{"formula": "4H-SiC", "case": "Si vacancy defect (VSi), 4H polytype, charge -4, on the Si site with 4 C at 1.88 to 1.89 Å, atom: Si with 4 C at 1.77 to 1.92 Å, 3.0 Å from the defect", "xc": "r2SCAN ΔSCF", "remark": "such values missed their lab check; the frozen core may make Si's shifts 10 to 20% too large", "silicon 2p core-electron binding energy minus its value at the same site in the defect-free lattice [eV]": -1.95, "Si 2p BE shift referenced to the mean over Si sites in the pristine host [eV]": -1.93, "initial-state contribution to the Si 2p core-level shift relative to the same site in the perfect crystal [eV]": -1.93, "final-state relaxation contribution to the Si 2p BE shift from the perfect-lattice value at the same site [eV]": -0.02}
{"formula": "model 2 of the SiO2/Si(001) interface", "case": "Si atom (bonded to 1 H at 1.46 Å, 1 O at 1.66 Å and 2 Si at 2.37 to 2.38 Å; bonded to the added H; 2.6 Å into the Si from the interface) at a regular Si-Si bond with added H and Cl (charge 0; 1.0 Å into the Si from the interface) in a stack", "xc": "PBEsol ΔSCF on HSE06 geometries", "remark": "atoms' shifts narrowly missed their lab check; one small model of the interface; the frozen core made Si's shifts 12% too large in test molecules", "ΔEB(Si 2p) referenced to the mean EB inside the Si without the defect [eV]": 0.88, "initial-state Si 2p CLS vs. the mean line of the defect-free Si interior [eV]": 0.37, "contribution of final-state effects to ΔEB(Si 2p), measured from the mean EB inside the Si without the defect [eV]": 0.51}